First-principles data

formula, system, functional, remark, result
melt-quenched amorphous InGaZnO4 (quench rate 3 K/ps), "O atom (neighbours Ga at 1.79 Å (which has 3 O), In at 2.14 Å (5 O), In at 2.25 Å (6 O); 1.99 Å from the defect) at an O vacancy (charge +2; the missing O was bonded to 1 In and 2 Ga; nearest metals Ga at 2.2 Å, In at 2.5 Å, Ga at 2.7 Å, Ga at 3.2 Å and In at 3.7 Å)", r²SCAN, such values missed their lab check; a learned potential made the glass; includes a lasting rearrangement of the glass, quadrupole coupling C_Q of ¹⁷O 5.85 MHz; field-gradient asymmetry η 0.38
amorphous In-Ga-Zn oxide (In:Ga:Zn = 2:1:2), "O atom (bonded to 2 Ga and 1 Zn at 1.82 to 1.98 Å), defect-free, quenched sample 2", HSE06 on r2SCAN geometries, such values missed their lab check; a learned potential made the glass, quadrupole coupling C_Q of ¹⁷O 4.84 MHz
amorphous In-Ga-Zn-O (In:Ga:Zn = 4:1:1), "O atom (bonded to 3 In and 1 Ga; to 2 In and 1 Ga without the defect; 3.72 Å from the defect) at interstitial H (charge +1; as a hydroxyl; nearest metals In at 2.7 Å, In at 2.8 Å, In at 2.9 Å, In at 3.0 Å and In at 3.1 Å)", r²SCAN, such values missed their lab check; a learned potential made the glass; includes a lasting rearrangement of the glass, quadrupole coupling C_Q of ¹⁷O 3.40 MHz; field-gradient asymmetry η 0.43
amorphous In-Ga-Zn oxide (In:Ga:Zn = 2:3:1), "O atom (bonded to 3 In; 3.07 Å from the defect) at an O vacancy holding one H (charge -1; as H on metal; the missing O was bonded to 1 In and 2 Ga; nearest metals Ga at 1.6 Å, Ga at 2.2 Å, In at 2.5 Å, Ga at 2.7 Å and Ga at 3.5 Å)", LAK on r2SCAN geometries, "such values missed their lab check; a learned potential made the glass; it may ionize in a larger cell; metals trap two of the electrons, and in HSE06 such forms are almost never as stable as charge +1", quadrupole coupling C_Q of ¹⁷O 2.81 MHz
amorphous In-Ga-Zn oxide (In:Ga:Zn = 2:1:3), "O atom (bonded to 3 In and 1 Zn; 3.16 Å from the defect) at an O vacancy (charge +2; the missing O was bonded to 1 In and 2 Zn; nearest metals Zn at 2.2 Å, Zn at 2.3 Å, In at 2.4 Å, Zn at 3.1 Å and In at 3.1 Å)", LAK on r2SCAN geometries, such values missed their lab check; a learned potential made the glass, quadrupole coupling C_Q of ¹⁷O 4.48 MHz
amorphous In-Ga-Zn-O (In:Ga:Zn = 2:2:1), "O atom (bonded to 1 In, 1 Ga and 2 Zn at 1.87 to 2.22 Å), pristine, quenched model 7", r2SCAN with semicore states, such values missed their lab check; a learned potential made the glass, quadrupole coupling C_Q of ¹⁷O 4.71 MHz
amorphous Ga-Zn oxide (Ga:Zn = 5:1), "O atom (bonded to 3 Ga; 2.66 Å from the defect) at an O vacancy holding two H (charge 0; as two H on metals; the missing O was bonded to 3 Ga; nearest metals Ga at 1.6 Å, Ga at 2.0 Å, Ga at 2.1 Å, Ga at 3.5 Å and Ga at 3.5 Å)", LAK on r2SCAN geometries, such values missed their lab check; a learned potential made the glass, quadrupole coupling C_Q of ¹⁷O 3.82 MHz
amorphous In-Ga-Zn-O (In:Ga:Zn = 3:1:1), "O atom (bonded to 3 In and 1 Ga at 1.93 to 2.35 Å) (the higher in coupling of 2 such), pristine, quenched model 2", LAK on r2SCAN geometries, "such values missed their lab check; a learned potential made the glass; the sign means little, as η is near 1", quadrupole coupling C_Q of ¹⁷O 1.01 MHz
amorphous In-Ga-Zn-O (In:Ga:Zn = 10:1:1), "O atom (bonded to 3 In and 1 Ga; 2.97 Å from the defect) at an O vacancy (charge 0; the missing O was bonded to 4 In; nearest metals In at 1.7 Å, In at 2.3 Å, In at 2.6 Å, In at 2.7 Å and Ga at 3.4 Å)", HSE06 on r2SCAN geometries, such values missed their lab check; a learned potential made the glass; it may ionize in a larger cell, quadrupole coupling C_Q of ¹⁷O 1.27 MHz
amorphous In-Ga-Zn oxide (In:Ga:Zn = 1:3:2), "O atom (bonded to 1 In and 2 Ga; 3.85 Å from the defect) at interstitial H (charge -1; as a hydroxyl; nearest metals Zn at 2.4 Å, In at 2.7 Å, In at 2.8 Å, Ga at 2.8 Å and Ga at 3.0 Å)", HSE06 on r2SCAN geometries, "such values missed their lab check; a learned potential made the glass; it may ionize in a larger cell; metals trap two of the electrons, and in HSE06 such forms are almost never as stable as charge +1", quadrupole coupling C_Q of ¹⁷O -4.20 MHz
amorphous In-Ga-Zn-O (In:Ga:Zn = 1:4:1), "O atom (bonded to 3 Ga and 1 Zn; 3.21 Å from the defect) at an O vacancy holding two H (charge +2; as one H on metal and a hydroxyl; the missing O was bonded to 1 In and 2 Ga; nearest metals Ga at 1.6 Å, Ga at 2.0 Å, In at 2.6 Å, Ga at 3.2 Å and Ga at 3.3 Å)", LAK on r2SCAN geometries, such values missed their lab check; a learned potential made the glass, quadrupole coupling C_Q of ¹⁷O 0.63 MHz
amorphous In-Ga-Zn-O (In:Ga:Zn = 1:1:4), "O atom (bonded to 1 Ga and 3 Zn; 3.86 Å from the defect) at interstitial H (charge -1; as H on metal; nearest metals Ga at 1.6 Å, Zn at 2.6 Å, Zn at 2.9 Å, Zn at 3.0 Å and Zn at 3.0 Å)", LAK on r2SCAN geometries, "such values missed their lab check; a learned potential made the glass; usually not the lowest form at this charge; the sign means little, as η is near 1", quadrupole coupling C_Q of ¹⁷O -2.46 MHz
amorphous In-Ga-Zn-O (In:Ga:Zn = 2:1:1), "O atom (bonded to 1 In, 1 Ga and 1 Zn; 2.76 Å from the defect) at an O vacancy holding two H (charge 0; as two H on metals; the missing O was bonded to 2 In and 2 Zn; nearest metals Zn at 2.0 Å, In at 2.1 Å, In at 2.2 Å, Zn at 2.5 Å and Zn at 3.4 Å)", LAK on r2SCAN geometries, such values missed their lab check; a learned potential made the glass, quadrupole coupling C_Q of ¹⁷O 4.05 MHz
amorphous In-Ga mixed oxide with a molar In-to-Ga ratio of 3:1, "O atom (bonded to 4 In at 2.10 to 2.31 Å) (the lower in coupling of 2 such), pristine, quenched model 4", r2SCAN with semicore states, such values missed their lab check; a learned potential made the glass, quadrupole coupling C_Q of ¹⁷O -2.17 MHz
a-Ga2O3, "O atom (bonded to 3 Ga at 1.85 to 1.94 Å) (the higher in coupling of 2 such), pristine, quenched model 1", HSE06 on r2SCAN geometries, such values missed their lab check; a learned potential made the glass, quadrupole coupling C_Q of ¹⁷O 4.81 MHz
amorphous In-Ga-Zn-O (In:Ga:Zn = 5:1:3), "O atom (bonded to 2 In and 2 Zn; 3.85 Å from the defect) at interstitial H (charge +1; as a hydroxyl; nearest metals Zn at 2.2 Å, Ga at 2.4 Å, In at 2.5 Å, In at 2.8 Å and In at 2.9 Å)", HSE06 on r2SCAN geometries, such values missed their lab check; a learned potential made the glass, quadrupole coupling C_Q of ¹⁷O 2.14 MHz
amorphous In-Zn mixed oxide with a molar In-to-Zn ratio of 1:1, "O atom (bonded to 3 In and 1 Zn; 3.74 Å from the defect) at an O vacancy holding one H (charge +1; as H on metal; the missing O was bonded to 1 In and 3 Zn; nearest metals Zn at 1.9 Å, In at 1.9 Å, Zn at 2.1 Å, Zn at 2.6 Å and Zn at 3.3 Å)", r²SCAN, such values missed their lab check; a learned potential made the glass, quadrupole coupling C_Q of ¹⁷O -2.97 MHz; field-gradient asymmetry η 0.47
amorphous In-Ga-Zn-O (In:Ga:Zn = 4:2:3), "O atom (bonded to 3 In and 1 Zn; 2.84 Å from the defect) at an O vacancy (charge +2; the missing O was bonded to 2 In and 1 Zn; nearest metals Zn at 2.0 Å, In at 2.4 Å, In at 2.6 Å, In at 3.1 Å and Zn at 3.1 Å)", HSE06 on r2SCAN geometries, "such values missed their lab check; a learned potential made the glass; the sign means little, as η is near 1", quadrupole coupling C_Q of ¹⁷O 1.90 MHz